Calculated properties

formula  space group  method  result
ZnMnO(AsO4)  Pnma  HSE06  electronic dielectric constant 3.59; refraction index 1.89; birefringence magnitude 0.270; sub-gap reflectivity R 0.095; electronic polarizability 11.2 Å³ per formula unit
GeSi2O6  C2/c  r2SCAN  electronic dielectric constant 2.41; vibrational part of the static dielectric constant 2.11; refraction index 1.55; birefringence magnitude 0.052; sub-gap reflectivity R 0.047; electronic polarizability 9.58 Å³ per formula unit
SrAl4Sb2O12  I4/m  r2SCAN  electronic dielectric constant 3.25; vibrational part of the static dielectric constant 9.44; refraction index 1.80; birefringence magnitude 0.044; sub-gap reflectivity R 0.082; electronic polarizability 21.5 Å³ per formula unit
CaSn2O3  Pnma  HSE06  electronic dielectric constant 5.31; refraction index 2.30; birefringence magnitude 0.078; sub-gap reflectivity R 0.156; electronic polarizability 15.1 Å³ per formula unit
Zr2NiRuSb2  I-42d  r2SCAN  electronic dielectric constant 17.5; vibrational part of the static dielectric constant 7.88; refraction index 4.18; birefringence magnitude 0.005; sub-gap reflectivity R 0.377; electronic polarizability 24.2 Å³ per formula unit
CsMnF4  P4/n  r2SCAN+U and HSE06  electronic dielectric constant 2.43; vibrational part of the static dielectric constant 4.63; refraction index 1.56; birefringence magnitude 0.010; sub-gap reflectivity R 0.048; electronic polarizability 7.77 Å³ per formula unit
Cu3Nb2O8  P-1  HSE06  electronic dielectric constant 4.76; refraction index 2.18; birefringence magnitude 0.250; sub-gap reflectivity R 0.138; electronic polarizability 19.9 Å³ per formula unit
MgZnSe2  I-42d  HSE06  electronic dielectric constant 5.05; refraction index 2.25; birefringence magnitude 0.013; sub-gap reflectivity R 0.147; electronic polarizability 13.3 Å³ per formula unit